Simulation summary

With r2SCAN meta-GGA, we obtain for intermetallic Hf2Ni2Zn3 (C2/m) a D(E) averaged from about 0.2 eV below to about 0.2 eV above EF of 0.503 states/eV per atom.